## (OF2)(SF6) (space group P1, No. 1), element: O, hole: whole
r2SCAN, with a whole hole results
O K-edge E0 (first inflection, FCH): 533.9 eV
O K-edge first-peak energy with a full core hole: 534.3 eV
X-ray absorption cross section at the first maximum of the oxygen K edge in the full-core-hole approximation: 11.769 Mb
energy of the strongest O K-edge peak (full core hole): 534.3 eV

## K4Hf2(O2)F10 (space group C2/m, No. 12), element: O, hole: whole
r2SCAN, with a whole hole results
O K-edge E0 (first inflection, FCH): 531.4 eV
O K-edge first-peak energy with a full core hole: 531.7 eV
X-ray absorption cross section at the first maximum of the oxygen K edge in the full-core-hole approximation: 4.679 Mb
energy of the strongest O K-edge peak (full core hole): 531.7 eV

## KBa2CrO4(PO4) (space group R3m, No. 160), element: O, hole: whole
r2SCAN, with a whole hole results
O K-edge E0 (first inflection, FCH): 529.9 eV
O K-edge first-peak energy with a full core hole: 530.3 eV
X-ray absorption cross section at the first maximum of the oxygen K edge in the full-core-hole approximation: 0.554 Mb
energy of the strongest O K-edge peak (full core hole): 536.9 eV